BaTb2S4 (Pnma): theory against experiment

Density. Calculations give 5.32 g/cm³ with r2SCAN and 5.4 g/cm³ with r2SCAN+rVV10. In the lab it is 5.32 g/cm³ (CaFe2O4 type, X-ray density).